Simulation summary

Formula  Functional  Remark  Result
amorphous 46ZrO2-34SiO2-20HfO2 (mol%)  r2SCAN+rVV10  a learned potential made the glass  density 5.183 g/cm³; Young's modulus 104 GPa; mean coordination of the cations 5.46; mean bond length 1.998 Å; formation energy -3.40 eV/atom
amorphous Co66B20P14  r2SCAN meta-GGA  a learned potential made the glass  density 7.735 g/cm³; mean coordination 11.5; mean bond length 2.368 Å; formation energy -0.113 eV/atom
amorphous Si19Ge15Sb12Se54  r2SCAN+rVV10  a learned potential made the glass  density 4.149 g/cm³; Young's modulus 20.5 GPa; mean coordination 2.81; mean bond length 2.439 Å; formation energy -0.239 eV/atom
amorphous Sb28Ge10Se42S20  r2SCAN+rVV10  a learned potential made the glass  density 4.510 g/cm³; Young's modulus 17.5 GPa; mean coordination 2.52; mean bond length 2.505 Å; formation energy -0.217 eV/atom
amorphous 61.5HfO2-18.3Al2O3-20.1SiO2 (mol%)  r2SCAN+rVV10  a learned potential made the glass  density 6.656 g/cm³; Young's modulus 145 GPa; mean coordination of the cations 5.46; mean bond length 1.974 Å; formation energy -3.43 eV/atom
amorphous Cu55B16Zr16Co13  r2SCAN meta-GGA  a learned potential made the glass  density 7.929 g/cm³; mean coordination 11.7; mean bond length 2.569 Å; formation energy -0.0468 eV/atom
amorphous Ge33Te47Se20  r2SCAN+rVV10  a learned potential made the glass  density 5.047 g/cm³; Young's modulus 20.2 GPa; mean coordination 2.68; mean bond length 2.577 Å; formation energy -0.0206 eV/atom
amorphous Ta52Ba25Sc15Si8 oxide  r2SCAN+rVV10  a learned potential made the glass  density 6.360 g/cm³; Young's modulus 75.6 GPa; mean coordination of the cations 6.21; mean bond length 2.245 Å; formation energy -3.25 eV/atom
amorphous 86.5SiO2-9.4ZrO2-4.2Al2O3 (mol%)  r2SCAN+rVV10  a learned potential made the glass  density 2.382 g/cm³; Young's modulus 63.1 GPa; mean coordination of the cations 4.11; mean bond length 1.674 Å; formation energy -3.02 eV/atom
amorphous Ti56Ni24Al20  r2SCAN meta-GGA  a learned potential made the glass  density 5.092 g/cm³; mean coordination 12.3; mean bond length 2.776 Å; formation energy -0.258 eV/atom
amorphous W59Mo41  r2SCAN meta-GGA  a learned potential made the glass  density 15.04 g/cm³; mean coordination 12.9; mean bond length 2.888 Å; formation energy 0.374 eV/atom
amorphous 70HfO2-18BaO-12TiO2 (mol%)  r2SCAN+rVV10  a learned potential made the glass  density 7.839 g/cm³; Young's modulus 103 GPa; mean coordination of the cations 6.44; mean bond length 2.249 Å; formation energy -3.63 eV/atom
amorphous 56.6Ta2O5-32.1Al2O3-11.3ZrO2 (mol%)  r2SCAN+rVV10  a learned potential made the glass  density 6.182 g/cm³; Young's modulus 92.0 GPa; mean coordination of the cations 5.17; mean bond length 1.922 Å; formation energy -3.10 eV/atom
amorphous 65.8Al2O3-14.4La2O3-19.8TiO2 (mol%)  r2SCAN+rVV10  a learned potential made the glass  density 3.994 g/cm³; Young's modulus 134 GPa; mean coordination of the cations 5.18; mean bond length 1.993 Å; formation energy -3.35 eV/atom
amorphous 50TiO2-30ZrO2-20HfO2 (mol%)  r2SCAN+rVV10  a learned potential made the glass  density 5.581 g/cm³; Young's modulus 129 GPa; mean coordination of the cations 6.02; mean bond length 2.035 Å; formation energy -3.50 eV/atom
amorphous Ge21Si6Se52Te21  r2SCAN+rVV10  a learned potential made the glass  density 4.333 g/cm³; Young's modulus 15.0 GPa; mean coordination 2.55; mean bond length 2.436 Å; formation energy -0.161 eV/atom